DFT results

zinc selenide ZnSe, chromium replacing zinc (CrZn) | r2SCAN with HSE06 band edges (remark: this method missed its lab check on levels) | ZPL (e⁻ capture at q = +1): 1.60 eV | d_FC (electron capture, initial charge state +1): 0.29 eV | average vibrational quantum for electron capture by a centre of charge +1: 22 meV | lower limit of the Huang-Rhys parameter for electron capture at q = +1: 13.0 | classical energy barrier to non-radiative electron capture by the defect in charge state +1: 1.48 eV | emission FWHM at room temperature for electron capture in charge state +1: 0.30 eV
an O vacancy near the interface of amorphous ZrO2 on amorphous Al2O3, 0.9 Å into the amorphous Al2O3 from interface 1, at a site bonded to 2 Al + 1 Zr, Fermi level at the VBM of amorphous ZrO2, against O2 molecules | DFT-r2SCAN (remark: one site in one model; includes a wider rearrangement of the stack; not converged with the cell's size; a lower structure may be missing; not checked against measurements) | E_f (q = +2): -0.10 eV
amorphous Al2O3 capped with amorphous HfO2, O atom (bonded to 2 Al at 1.85 to 1.91 Å and 2 Hf at 2.16 to 2.24 Å; 0.2 Å into the amorphous HfO2 from the interface) in a stack | PBEsol ΔSCF on HSE06 geometries (remark: atoms' shifts narrowly missed their lab check; one small model of the interface) | O 1s binding energy shift relative to the average inside the amorphous HfO2: 1.27 eV | initial-state contribution to the O 1s core-level shift relative to the mean line inside the amorphous HfO2: 0.68 eV | final-state contribution to the O 1s core-level shift relative to the mean line inside the amorphous HfO2: 0.59 eV
amorphous In-Ga-Zn-O (In:Ga:Zn = 3:1:1), In atom (bonded to 5 O at 2.07 to 2.51 Å), sample 3, generated by quenching, no defect introduced | LAK on r2SCAN geometries (remark: such values missed their lab check, which had only other elements; a learned potential made the glass) | ¹¹⁵In nuclear quadrupole coupling constant (C_Q): 218 MHz
the aqueous reaction HF + GeH(SiH3)3 → GeHF(SiH3)2 + SiH4, undissociated molecules at 1 mol/L in pure water, no explicit solvent | ωB97M-V/SMD//B3LYP-D4 (remark: checked against only a few measurements; the continuum hydrates HF too weakly) | reaction Gibbs energy Δ_rG at 25 °C: -25.9 kJ mol⁻¹ | electronic reaction energy: -15.8 kJ mol⁻¹
pristine Co(0001) slab, band of the twist of CH2 bonded to C and S (mixed with the rock of CH3 bonded to C; the higher in wavenumber of 2 such; one mode per cell) at the reacting site after the step EtSH → SEt* + H* (EtSH dissociates at a bond to H), 0.8 nm² per periodic cell | DFT-PBEsol (remark: such values missed their lab check in r2SCAN+rVV10; the product may have lower forms) | vibrational frequency in the harmonic approximation: 1192 cm^-1
reaction Rh(cod)(Cp)* → Rh(cyclo[CCHCHCHCH])(cod)* + H* on Rh(111) precovered with 5.7 NH per nm², 1.57 nm² cell, cod: 1,5-cyclooctadiene | r2SCAN+rVV10//rev-vdW-DF2 (remark: the same calculation in rev-vdW-DF2 missed its lab check on clean surfaces' barriers; the slab's lower magnetic state isn't used; it binds differently on the clean surface) | transition-state destabilization relative to the clean surface, both energies referenced to the gas (positive = less stable): 0.87 eV
clean anatase TiO2(101) surface, ordered monolayer of the sulfonic acid C18H38O3S (R-SO3H → RSO3* + H*, R = octadecyl, H* on a surface anion) | optB88-vdW on rev-vdW-DF2 geometries (remark: this kind of calculation missed its lab check) | SAM packing density with the lowest energy per adsorbate (2.58 vs 3.45 vs 5.17): 2.58 molecules/nm²